Computed values

| Crystal | Symmetry | System | Method | Result |
|---|---|---|---|---|
| CrTiMoO<sub>6</sub> | P2<sub>1</sub>/c | - | r²SCAN+U | maximum local magnetic moment 2.42 μB; magnetisation μ<sub>0M</sub> 0.50 T; energy by which FM order is favored over the best competing order 2 meV per magnetic atom |
| ZrMnB<sub>4</sub> | Pbam | - | DFT (r2SCAN) | maximum local magnetic moment 1.83 μB; magnetisation μ<sub>0M</sub> 0.00 T; magnitude of the spin polarization at the Fermi level 0.00 %; energy by which FM order is favored over the best competing order -8 meV per magnetic atom |
| Cr<sub>5</sub>Mn<sub>4</sub>FeH<sub>10</sub> | P4/m | (111) surface | DFT (r2SCAN) | surface energy σ 1.51 J/m2 |
| TbSn3Bi5 | P4/nmm | - | r²SCAN+rVV10 | atomic volume 31.9 Å³/atom |